Simulation summary

Calculations on a neutral V_{Mg} center (site 1 of 2) in Mg₃Pd₁₂Ag (P4/mmm) (32-atom cell, from the pure elements) with r²SCAN yield an E_f of 3.2 eV.

Calculations on a neutral Hᵢ center in CsRb₂BiF₆ (R3) (40-atom cell, from the pure elements) with LDA (remark: doubtful: it includes the strain energy of another functional's geometry) yield an E_f of 1.3 eV.

With r2SCAN+SOC, we obtain for a neutral Ag_{Zn} center in LaAg₃Zn₂ (P6/mmm) (36-atom cell, from the pure elements) (remark: doubtful: it includes the strain energy of another functional's geometry) an E_f of 0.3 eV.

Calculations on a neutral V_{Ge} center (site 6 of 6) in SnSi₆CGe₆ (P1) (28-atom cell, from the pure elements) with r²SCAN yield an E_f of 1.6 eV.

Calculations on a neutral V_{Hf} center (6-fold site) in Hf₃SnN₂ (P6₃/mmc) (36-atom cell, from the pure elements) with MACE-MPA-0 (machine-learned potential) yield an E_f of 2.8 eV.

With PET-OMAD-S (machine-learned potential), we obtain for a neutral Hᵢ center in TiNb₂Al₂ (P4/mbm) (30-atom cell, from the pure elements) an E_f of -1.0 eV.

With r²SCAN, we obtain for a neutral V_{Ga} center (site 6 of 6) in Ga₆AlAs₄Sb₃ (P1) (28-atom cell, from the pure elements) an E_f of 2.9 eV.

Calculations on a neutral Ga_{Rh} center (5-fold site) in Sr₂Rh₃CuGa₄ (P-4m2) (30-atom cell, from the pure elements) with r²SCAN yield an E_f of 0.8 eV.